Calculated properties

NbVMn2 (P4/mmm), (110) slab, 4.1 Å thick layer; r²SCAN (remark: doubtful); DOS within ~0.2 eV of EF: 0.874 states/eV per atom; spin polarisation near the Fermi level: -22.15 %; largest on-site spin moment: 3.106 Bohr magnetons
La2NiAgZn (P21/m), (010) slab, 9.0 Å thick layer; r²SCAN; DOS within ~0.2 eV of EF: 0.716 states/eV per atom
TiCoNiZn (I-4m2), (100) surface, 7.7 Å film; SCAN+rVV10; DOS within ~0.2 eV of EF: 0.746 states/eV per atom
IrCo (Pnma), (001) slab, 10.3 Å thick layer; HSE; DOS within ~0.2 eV of EF: 0.310 states/eV per atom; spin polarisation near the Fermi level: -24.23 %; largest on-site spin moment: 2.355 Bohr magnetons
ZrTaCoSi2 (I-4m2), (100) slab, 5.7 Å thick layer; HSE; DOS within ~0.2 eV of EF: 0.338 states/eV per atom; spin polarisation near the Fermi level: 37.16 %; largest on-site spin moment: 1.755 Bohr magnetons
Mg4Rh2SnGe (P-6m2); r²SCAN; DOS within ~0.2 eV of EF: 0.332 states/eV per atom
Ca2RhAl (R3m), (11-20) surface, 4.2 Å film; MVS (remark: doubtful); DOS within ~0.2 eV of EF: 0.651 states/eV per atom
Zr6CuAs2 (P-62m), (10-10) slab, 12.8 Å thick layer; HSE; DOS within ~0.2 eV of EF: 0.659 states/eV per atom
YAu2 (I4/mmm); HSE; DOS within ~0.2 eV of EF: 0.298 states/eV per atom; average electron speed at the Fermi level: 7.603 10⁵ m/s
CrCo5Al4 (P4/mmm); GGA-PBEsol; DOS within ~0.2 eV of EF: 0.595 states/eV per atom; spin polarisation near the Fermi level: 64.13 %; largest on-site spin moment: 1.401 Bohr magnetons
WCo3, (100)-oriented slab, t_film ≈ 8 Å, surface ∥ parent {0001}_hex; LDA; DOS within ~0.2 eV of EF: 1.189 states/eV per atom; spin polarisation near the Fermi level: -36.22 %; largest on-site spin moment: 0.767 Bohr magnetons
TiMn2Ga5 (I4/mmm), (100) slab, 3.8 Å thick layer; HISS; DOS within ~0.2 eV of EF: 0.468 states/eV per atom; spin polarisation near the Fermi level: -35.05 %; largest on-site spin moment: 4.231 Bohr magnetons
Ni8Sn2Sb (Immm), (001) slab, 5.5 Å thick layer; GGA-PBEsol; DOS within ~0.2 eV of EF: 0.837 states/eV per atom
AgSn2Bi (P21/m); HSE; DOS within ~0.2 eV of EF: 0.393 states/eV per atom
η-Ti3N2 (R-3m); GGA-PBEsol; DOS within ~0.2 eV of EF: 0.529 states/eV per atom; Voigt–Reuss–Hill shear modulus: 98.76 GPa; VRH Young's modulus: 256.9 GPa; elastic stiffness coefficient c11: 414.9 GPa; elastic stiffness coefficient c12: 86.66 GPa; elastic stiffness coefficient c13: 127.4 GPa
Pd13Sn2 (P-1), (001) slab, 15.4 Å thick layer; HSEsol; DOS within ~0.2 eV of EF: 0.536 states/eV per atom